LDA (VWN) run on zinc mercury titanium oxide ZnHgTi2O6 [R3] (remark: doubtful: it includes the strain energy of another functional's geometry) finished: excess enthalpy over a mechanical mixture of R-3 ZnTiO3 and R-3 HgTiO3 = 16.05 meV per atom